Simulation summary

We ran DFT (PBE) on Ba3CrO5 (I4/mcm) and found that its magnetization M is 0.00 μB/atom.

We ran DFT (PBEsol) on Mn3Ni4Al (I4/mmm) and found that its magnetization M is 0.50 μB/atom.

We ran DFT (PBEsol) on rhombohedral Sc6NpO12 (R-3, rhombohedral) (remark: the magnetic order is undecided) and found that its magnetization M is 0.05 μB/atom.

When Ca2AlVO6 (R-3) is calculated with DFT (r2SCAN), the magnetization M is 0.00 μB/atom.

We ran DFT (r2SCAN) on trigonal Cs3Bi2I6Cl3 (P-3m1, trigonal) and found that its magnetization M is 0.00 μB/atom.

We ran DFT (r2SCAN) on KNaCoN (Pmmm) and found that its magnetization M is 0.00 μB/atom.

We ran hybrid DFT (HSE06) on Ra2BaPoO6 (C2/m) and found that its magnetization M is 0.00 μB/atom.

We ran HSE06+D3 on orthorhombic KSbS2 (Pna21, orthorhombic) and found that its magnetization M is 0.00 μB/atom.